With MACE-MPA-0 (machine-learned potential), we obtain for KRhS2 (R-3m) (remark: doubtful: the cell is unstable against strain in DFT) an elastic constant C11 of 90.22 GPa, an elastic constant C12 of 24.36 GPa, an elastic constant C13 of 22.78 GPa, an elastic constant C33 of 127.5 GPa and an elastic constant C44 of -12.81 GPa.
With GGA-PBEsol, we obtain for cuprous chromite (CuCrO2) (No. 63) a longest distance from Cu to its first shell of neighbours of 1.835 Å.
Calculations on Ca2Rh3As (R-3m) (-0.5% biaxial strain in the (0001) plane) with GGA-PBEsol (remark: without LO-TO splitting) yield a highest zone-center phonon frequency of 280 cm⁻¹.
Calculations on Rb2HfCl2I4 (C2/m) with r²SCAN yield a lowest optical phonon at the zone centre (negative if imaginary) of 11.07 cm⁻¹, a mean electronic relative permittivity of 3.518 and a long-wavelength refractive index (mean over directions) of 1.876.